First-principles data

## gaseous tris(dimethylamido)antimony (Sb(NMe2)3), C atom (bonded to 3 H and N; one of 6 alike), molecule in isolation
r2SCAN ΔSCF on r2SCAN+rVV10 geometries results
remark: its lab check passed, but lacked some of these elements
binding energy Eb of the carbon 1s level with respect to the vacuum level on a scale anchored to one measured peak: 290.87 eV
ΔBE(C 1s) vs. gas-phase CH4 (reference C bonded to 4 H): 0.03 eV
initial-state contribution to the C 1s core-level shift relative to C bonded to 4 H in gas-phase CH4: 0.90 eV
C 1s BE shift due to final-state effects, referenced to C with 4 bonded H neighbors in CH4 vapor: -0.87 eV

## gas-phase reaction Ru(dmbd)(CO)2 + C6H5OH → RuH(OC6H5)(dmbd)(CO)2, second reactant: a molecular model of a phenolic hydroxyl; surface modeled: an oxidised carbon mask, or a resist; dmbd: 2,3-dimethylbutadiene
r2SCAN-D4//ωB97X-D3(BJ) (ωB97X-V for some structures) results
remark: not checked against measurements
molar reaction enthalpy ΔrH at T = 298 K: -21.5 kJ mol⁻¹

## the gas-phase dissociation GeCl2(py) → GeCl2 + pyridine, py: pyridine
ωB97M-V//ωB97X-D3(BJ) results
remark: not checked against measurements
ΔE_diss(0 K): 0.96 eV

## hydroxyl-terminated α-Al2O3(0001) (15.3 μ-OH/nm²), band of the skeletal bend at CH bonded to two C and Hf (mixed with the skeletal bend at Hf bonded to six C and four O; bend of CH bonded to two C and Hf; the higher in wavenumber of 2 such; one mode per cell) at the reacting site after the step O-H* + Hf(MeCp)2Me(OMe) → O-Hf(MeCp)2(OMe)* + CH4, 1.4 nm² surface cell
rev-vdW-DF2 results
remark: not checked against measurements; the product may have lower forms
surface-normal component of the infrared intensity per cell: 0.4 km/mol

## Ga vacancy near the interface of Al2O3 on GaN(0001), 4.2 Å into GaN from interface 2, N-face GaN (000-1) / Al2O3, 4-fold N coordination
HSE results
remark: one site in one model; the defect moves or rebonds away from this site; this method missed its lab check
isotropic N-14 hyperfine coupling constant of the atom with the largest spin density, charge state +4: 63.1 MHz

## amorphous Si3N4 with surface densities of 4.3 NH2 and 4.3 NH per nm², dicarbonyl(methylcyclopentadienyl)(nitrosyl)molybdenum adsorbed on a full inhibitor layer of acetylacetone (enol) (bound by Hacac + NH2* → C5H7O2* + NH3; 3.4 per nm²), less one molecule per cell,, surface cell area 1.16 nm²
HSE06-D3(BJ)//r2SCAN+rVV10 results
remark: not checked against measurements; one patch of a glass that a learned potential made; the slab has a lower form
adsorption energy for molecular (undissociated) adsorption, negative if favourable: -0.84 eV

## Si on the Zr sublattice at the 180° domain boundary on (100) in polar orthorhombic ZrO2 (Pca2_1, No. 29), with the tetragonal pattern reversed and the polar layers in register, charge 0, defect at (0, 0, 0) of the non-polar parent's cell, one defect per 51 Å² of wall, wall moving with oxygen crossing the cation plane
r2SCAN on r2SCAN+rVV10 geometries results
remark: not checked against measurements
clean-wall barrier for an equal wall area: 0.071 eV

## a free-standing (010) film of 10 cation layers cut from β (C2/m) Ga2O3, indexed on a 12.2 × 3.0 × 5.8 Å cell, with 7 HF taken up on each face per 69 Å² cell
r2SCAN+rVV10 results
remark: not checked against measurements
mean cation q_Bader (cation layer 1 from the surface, two-face average): 2.07 e
mean cation q_Bader (cation layer 2 from the surface, two-face average): 1.97 e
mean cation q_Bader (cation layer 3 from the surface, two-face average): 1.96 e
mean cation q_Bader (cation layer 4 from the surface, two-face average): 1.95 e
mean cation q_Bader (cation layer 5 from the surface, two-face average): 1.95 e

## bare cobalt(0001) versus amorphous SiO2, OH coverage 4.1 nm⁻², initial uptake of bis(cyclopentadienyl)cobalt after the inhibitor bis(dimethylamino)dimethylsilane (100 Pa; a full layer wherever it stays), precursor partial pressure 10 Pa
transition-state theory on r2SCAN+rVV10 (no better than guessing on published processes) results
remark: this method missed its lab check on sticking probabilities; first steps on ideal surfaces, not a film's selectivity; one patch of a glass that a learned potential made; the slab has a lower form; this approach missed its lab check on selectivity; uptake on Co(0001) may be too high; uptake on SiO2 may be too high
log10 of the uptake rate ratio of Co(0001) to SiO2 at 150 °C: 27.2
log10 of the uptake rate ratio of Co(0001) to SiO2 at 250 °C: 23.0
log10 of the uptake rate ratio of Co(0001) to SiO2 at 350 °C: 20.1

## low-density amorphous InGaZnO4 (4.75 g/cm³), O atom (bonded to 1 In and 2 Ga; 3.51 Å from the defect) at interstitial H (charge +1; as a hydroxyl; nearest metals Ga at 2.4 Å, Zn at 2.6 Å, Ga at 3.2 Å, In at 3.2 Å and Ga at 3.4 Å)
HSE06 on r2SCAN geometries results
remark: such values missed their lab check; a learned potential made the glass; includes a lasting rearrangement of the glass
¹⁷O quadrupole coupling C_Q (eQV_zz/h): 5.11 MHz

## tetragonal (P42/nmc) ZrO2 with Mg on 3.12% of the cation sites and compensating vacancies on 1.56% of the O sites, clamped to the polar phase's (111) plane at +1% biaxial strain, in its own lowest orientation, one quasi-random Zr31MgO63 cell
LDA results
remark: not checked against measurements
smallest pseudocubic lattice constant: 5.051 angstrom
second-longest pseudocubic lattice parameter: 5.052 angstrom
largest pseudocubic lattice parameter: 5.135 angstrom

## amorphous gallium-zinc oxide (1:2 Ga:Zn), O atom (neighbours Ga at 1.83 Å (which has 4 O), Zn at 1.90 Å (5 O), Zn at 1.94 Å (4 O); 2.51 Å from the defect) at interstitial H (charge 0; as H on metal; nearest metals Zn at 1.7 Å, Zn at 1.9 Å, Zn at 2.9 Å, Zn at 3.0 Å and Ga at 3.1 Å)
LAK on r2SCAN geometries results
remark: a learned potential made the glass; this form is never the stable one in HSE06
¹⁷O a_iso: -45.0 MHz
oxygen-17 principal hyperfine parameter A of smallest magnitude: -16.0 MHz
¹⁷O hyperfine coupling Ayy (intermediate-magnitude principal value): -16.0 MHz
¹⁷O hyperfine principal value (largest in magnitude): -103 MHz

## amorphous In-Ga oxide (In:Ga = 3:1), O atom (bonded to 3 In; 3.61 Å from the defect) at interstitial H (charge -1; as H on metal; nearest metals In at 1.8 Å, In at 2.0 Å, Ga at 2.8 Å, In at 3.0 Å and Ga at 3.1 Å)
LAK on r2SCAN geometries results
remark: such values missed their lab check; a learned potential made the glass; usually not the lowest form at this charge
¹⁷O quadrupole coupling C_Q (eQV_zz/h): 5.01 MHz

## shorted metal-ferroelectric-metal structure of Pca2_1 Hf0.5Zr0.5O2(001) with Ru(0001) as top and bottom electrodes, cation-ordered monodomain film of 8 cation layers, hcp Ru electrodes strained to the film lattice, sharp interfaces, P relative to cubic fluorite
PBEsol on r2SCAN+rVV10 geometries results
remark: the same calculation in r2SCAN+rVV10 missed its lab check; the electrode is strained by up to 5.9%; includes any change in the interface's bonding
ΔΦB for electrons (P away from electrode − P toward electrode): -0.19 eV

## bare monoclinic ZrO2(-111) substrate, ordered monolayer of the sulfonic acid C12H26O3S (R-SO3H → RSO3* + H*, R = dodecyl, H* on a surface anion), molecular coverage 2.25 nm⁻², 1 per periodic cell
rev-vdW-DF2 results
remark: this kind of calculation missed its lab check; such tilts were far too large
chain tilt with respect to the substrate normal: 67 deg

## F at the Σ5 (310)[001] symmetric tilt grain boundary in bcc Mo, interstitial solute, areal density 6.37 nm⁻²
LAK + Landauer transport results
remark: the same calculation in r2SCAN missed its lab check on pure metals' clean boundaries; the solute changed the boundary's structure
excess specific resistance relative to the clean boundary: 0.901 fΩ m²
resistance–area product (RA): 1.60 fΩ m²
mean electron reflectivity: 65.5 %
ballistic Landauer conductance per unit area: 0.4086 ×10¹⁵ S/m²

## Ta(cyclo[CCHCHCHCH])(CO)4 adsorbed on Si-terminated TaSi2(10-12)
rev-vdW-DF2 results
remark: the surface itself rearranges
d(Ta_ads–Si_surf), shortest: 2.82 angstrom
minimum Ta(ads)-Ta(surf) bond distance: 3.10 angstrom
d(C_ads–Si_surf), shortest: 1.88 angstrom
d(C_ads–Ta_surf), shortest: 2.21 angstrom
d(O_ads–Si_surf), shortest: 1.71 angstrom
d(O_ads–Ta_surf), shortest: 2.14 angstrom

## gas-phase dissociative electron attachment e⁻ + BiPh3 → BiPh2 + Ph⁻
r2SCAN-D4//ωB97X-D3(BJ) results
remark: not checked against measurements
thermochemical threshold at 0 K: 1.56 eV

## heavily doped GaAs (F-43m) with 1.56% substitution of Ga by Si ([Si] = 3.4×10²⁰ cm⁻³), periodic charge-neutral doping, pristine r2SCAN lattice constants, SOC not included
r²SCAN results
remark: the same calculation in HSE06 missed its lab check
increase in the optical gap ΔEg,opt (undoped host, rigid bands, equal electron density): 0.667 eV
rigid-band electron optical effective mass of the undoped host at equal carrier density: 0.176 m₀
unscreened plasma energy Ep for an equal density of conduction electrons in the frozen band structure of the undoped crystal: 1.64 eV

## gaseous Co(allyl), name: (allyl)cobalt
binary-encounter-Bethe (BEB) theory on Hartree-Fock orbitals with an ωB97M-V threshold results
remark: not checked against measurements; its ionization threshold is unsure; Hartree-Fock's electronic state may differ from DFT's
kiz (Maxwellian, Te = 2 eV): 9.1e-16 m³/s
kiz (Maxwellian, Te = 3 eV): 4.5e-15 m³/s
kiz (Maxwellian, Te = 5 eV): 2.1e-14 m³/s
kiz (Maxwellian, Te = 10 eV): 8.7e-14 m³/s

## B-Lu co-doped wurtzite AlN with 8.33% B and 8.33% Lu on the cation sites, no applied stress, one SQS realization with cell contents Al40B4Lu4N48
HSE results
remark: the same calculation in r2SCAN+rVV10 missed its lab check
εxx^∞ (x ⊥ c): 4.43
high-frequency dielectric constant parallel to the c axis: 4.56

## 2L InSe in the parallel AbbA BccB structure, under 0.5 GPa of vertical compressive stress, atomic planes lettered upward, capitals mark anions
rev-vdW-DF2 with spin-orbit coupling results
remark: not checked against measurements
E_VBM − E_vac (top-side vacuum, k at 0.19 of Γ→K): -5.784 eV
fraction of the VBM probability density in layer 1 from the bottom: 50 %
fraction of the VBM probability density in layer 2 from the bottom: 50 %
CBM energy at the Γ point referenced to the top-surface vacuum level: -4.886 eV
layer-projected weight of the conduction band minimum (CBM) on layer 1 from the bottom: 48 %
layer-projected weight of the conduction band minimum (CBM) on layer 2 from the bottom: 52 %

## reaction Cu(P(CH3)3)(acac)* → Cu(P(CH3)3)* + acac* on Cu(111), acac: acetylacetonate
optB88-vdW//rev-vdW-DF2 results
remark: the same calculation in rev-vdW-DF2 missed its lab check
forward barrier Ea,fwd, referenced to the adsorbed reactant: 0.37 eV
ETS relative to the gas-phase reactant: -1.64 eV

## removal of one fluorine atom from an isolated MoO2F2 molecule to leave MoO2F
r2SCAN-D4//ωB97X-D3(BJ) results
remark: not checked against measurements
ΔE_diss(0 K): 5.80 eV

## pair of neutral Be and Al atoms in vacuum, lowest electronic state found, classical scattering, repulsive part of the potential, vs. center-of-mass energy
scalar-relativistic PBE0 results
remark: not checked against measurements
transport cross-section σtr at E = 100 eV: 1.55 Å²
transport cross-section σtr at E = 300 eV: 0.732 Å²
transport cross-section σtr at E = 1000 eV: 0.266 Å²
transport cross-section σtr at E = 3000 eV: 0.0832 Å²

## zinc-blende SiGe (F-43m), Ag migration by the interstitial mechanism, an ordered alloy, path: the lowest for long-range travel, charge +1
r²SCAN results
remark: not checked against measurements
minimum eigenvalue of ΔPij = Pij(saddle) − ⟨Pij(ground state)⟩, averaged over orientations, P being the elastic dipole tensor (positive for expansion): -1.4 eV
ΔP2 (ΔP1 ≤ ΔP2 ≤ ΔP3), principal values of the saddle-point elastic dipole minus the orientation-averaged ground-state dipole, positive = expansive: 3.4 eV
largest principal value of the saddle-point elastic dipole tensor relative to the orientationally averaged ground-state dipole tensor (positive for lattice expansion): 3.4 eV

## interstitial H in amorphous In-Ga-Zn oxide (In:Ga:Zn = 2:1:2), 161-atom sample no. 5
HISS + transition-state theory with r2SCAN prefactors results
remark: a learned potential made the glass; the activation energy is too high, to judge by measurements
base-10 logarithm of the defect diffusivity in cm²/s at 100 °C in the +1 charge state: -22.4
base-10 logarithm of the defect diffusivity in cm²/s at 200 °C in the +1 charge state: -17.9
base-10 logarithm of the defect diffusivity in cm²/s at 300 °C in the +1 charge state: -15.0
base-10 logarithm of the defect diffusivity in cm²/s at 400 °C in the +1 charge state: -12.9

## pristine W(110), MoO2Cl2 adsorbed on a full inhibitor layer of 3-hexyne (bound by hexyne → C6H9* + ½ H2; 3.4 per nm²), less one molecule per cell,, surface cell area 1.48 nm²
transition-state theory on optB88-vdW//r2SCAN+rVV10 results
remark: not checked against measurements; with estimated vibrations
Arrhenius desorption activation energy of the intact molecule at 400 °C: 4.18 eV
common logarithm of k_des in s⁻¹ for the molecularly adsorbed species leaving intact at 250 °C: -22.3
common logarithm of k_des in s⁻¹ for the molecularly adsorbed species leaving intact at 400 °C: -13.3
common logarithm of k_des in s⁻¹ for the molecularly adsorbed species leaving intact at 550 °C: -7.6

## amorphous SiO2 on amorphous InGaZnO4 (model 2), In atom (bonded to 5 O at 2.03 to 2.34 Å; 2.4 Å from the defect's centre; 1.4 Å into the amorphous InGaZnO4 from the interface) at an O vacancy (charge +2; 0.4 Å into the amorphous SiO2 from the interface) in a stack
r2SCAN ΔSCF on HSE06 geometries results
remark: atoms' shifts narrowly missed their lab check; one small model of the interface; includes a wider rearrangement of the stack; a final state kept from drawing electrons into an empty level
In 3d core-level shift with respect to the mean binding energy in the interior of a-InGaZnO4 without the defect: 1.20 eV

## methylated amorphous SiO2 (a model of SiOCH), with 2.8 Si-CH3 and 1.4 OH per nm², reaction [C4H9O3P]H* + MoO2Cl2 → [C4H9O3P]MoO2Cl* + HCl at a full inhibitor layer of butylphosphonic acid (bound by BuPO3H2 + OH* → PC4H10O3* + H2O; 0.7 per nm²), 1.45 nm² cell
optB88-vdW//r2SCAN+rVV10 results
remark: not checked against measurements; from a constrained structure, not a true saddle; one patch of a glass that a learned potential made; the constraint may raise the top; the slab may have a lower form
ΔETS (vs. separated reactants): -0.46 eV
energy barrier with respect to the adsorbed state: 0.52 eV

## Rh (Fm-3m), free-standing 0.88 nm thick (111) film, 4 atomic layers
RPBE on rescaled r2SCAN geometries results
remark: this method missed its lab check on elements' work functions
work function: 4.94 eV

## bare monoclinic WO3(001) substrate, ordered monolayer of the sulfonic acid C18H38O3S (R-SO3H → RSO3* + H*, R = octadecyl, H* on a surface anion), molecular coverage 1.84 nm⁻², 1 per periodic cell
rev-vdW-DF2 results
remark: this kind of calculation missed its lab check; such tilts were far too large; protons moved, so the layer isn't quite the equation's product
chain tilt with respect to the substrate normal: 71 deg